DFT results

With DFT-LDA, we obtain for MnVO4 (No. 63) (under uniaxial strain of +3% in the [100] direction) a maximum distance from Mn to its first-shell neighbors of 1.914 angstrom and a strain averaged over the two transverse directions of -1.307 %. Calculations on Au2Ag3In5Sn2 (No. 8) with DFT (PBEsol) yield a ΔHf of -0.01 eV/atom. Calculations on ordered Sn1.5Ge0.5C (No. 156) (under 4 GPa pressure) with r2SCAN+rVV10 yield a unit-cell edge length a of 3.515 angstrom, a lattice parameter c of 21.08 angstrom, a mass density of 6.665 g/cc, a mean nearest-neighbour distance of 2.298 angstrom, a shortest bond length from C to its first coordination sphere of 2.156 angstrom and a maximum distance from C to its first-shell neighbors of 2.169 angstrom. Calculations on MnFePtNi9 (No. 38) (under uniaxial strain of +4.5% in the [100] direction) with DFT (PBEsol) yield a mean density of states in a window of roughly ±0.4 eV centred on EF of 1.145 states/eV per atom, a spin polarization near EF of -41.48 %, a maximum atom-resolved spin moment of 3.161 Bohr magnetons and an E_strained − E_unstrained of 11.33 meV/atom. With SevenNet-l3i5 (machine-learned potential), we obtain for WRu2IrO8 (No. 44) (under 10 GPa pressure) an average volume per atom of 10.8 A^3/atom. With revPBE+D3(BJ), we obtain for CdHgSeTe (No. 25) (-2% equibiaxial strain in (001)) an E_strained − E_unstrained of 2.622 meV/atom and a mean in-plane stress (negative in compression) of -0.673 GPa. With DFT (PBEsol), we obtain for MnNi2Zn (Pmmm) (+4.5% shear strain between [010] and [100]) a mean density of states in a window of roughly ±0.2 eV centred on EF of 0.418 states/eV per atom, an average Fermi velocity of 4.705 10⁵ m/s, a spin polarization near EF of 6.21 %, a maximum atom-resolved spin moment of 3.555 Bohr magnetons, an E_strained − E_unstrained of 9.667 meV/atom and a shear component of the stress tensor of 5.909 GPa. With PBE+D3(BJ), we obtain for CuC5N3H4S (No. 4) (-1% equibiaxial strain in (001)) (remark: doubtful) a harmonic average of the effective mass of holes over crystal directions of 1.389 m_e. With PW91, we obtain for CaMn4O8 (No. 166) (+1% equibiaxial strain in (0001)) a mean density of states in a window of roughly ±0.4 eV centred on EF of 0.412 states/eV per atom, a spin polarization near EF of -99.48 % and a maximum atom-resolved spin moment of 2.377 Bohr magnetons. Calculations on a nanosheet of GaSe (at the lattice parameters of GaTe) with HSE06+D3(BJ) yield a calculated band gap Eg of 1.02 eV. With DFT (PBE), we obtain for Hf2CuAl (P3m1) (on the lattice of Ti2CuAl) a mean density of states in a window of roughly ±0.2 eV centred on EF of 0.573 states/eV per atom, an average Fermi velocity of 3.179 10⁵ m/s, a free-carrier plasma energy averaged over all directions of 3.552 eV, an ωp (basal plane) of 4.010 eV, a bare c-axis plasma frequency ωp,c of 2.387 eV and a ρ0λ averaged over transport directions of 16.58 10⁻¹⁶ Ω m². Calculations on Sr2AlSbO6 (No. 225) (under 20 GPa pressure) with DFT (PBE) (remark: doubtful) yield a harmonic average of the effective mass of holes over crystal directions of 0.906 m_e.